Simulation summary

With r²SCAN+U, we obtain for NaU(SO4)2·H2O (P3221) an average net Bader charge per Na atom of 0.92 e, an average net Bader charge per U atom of 2.38 e, an average net Bader charge per H atom of 0.63 e, an average net Bader charge per S atom of 4.08 e and an average net Bader charge per O atom of -1.41 e.

With r2SCAN, we obtain for CaZn3Si (Imma) a bulk elastic modulus of 69 GPa.

With r2SCAN, we obtain for La2Ni2Cu3 (C2/m) a hyperbolic window width of 0.00 eV and an avg. Im ε_inter for λ from 800 to 2500 nm of 45.

With r2SCAN, we obtain for Na4Mg(SCN)6 (P-31c) a G of 8.9 GPa, an elastic modulus (E) of 21.8 GPa, a Poisson's ratio ν of 0.23, a crystal density of 1.74 g/cm3, a B of 13.4 GPa and a universal elastic anisotropy index of 0.47.